Task: estimate the optB88-vdW//rev-vdW-DF2 result for Ni(EtCp) adsorbed on Ni/Si-terminated NiSi(111) precovered with 1.3 (EtCp) per nm² (supercell area of 1.54 nm²) (remark: the same calculation in rev-vdW-DF2 missed its lab check on clean surfaces; the clean surface's cell may differ in width).
Answer: change in adsorption energy from the clean surface (positive if weaker) 0.27 eV

Q: What does optB88-vdW//rev-vdW-DF2 give for MoCl5 on the (321) surface of molybdenum precovered with 7.2 CH3 species per nm² (supercell area of 1.11 nm²) (remark: the same calculation in rev-vdW-DF2 missed its lab check on clean surfaces; the layer rearranges into a higher form than its reference, and a lower one may exist; an adsorbed state may be short-lived; it may split as it lands; the search may have missed a lower arrangement of the layer)?
A: The change in adsorption energy from the clean surface (positive if weaker) is 4.38 eV.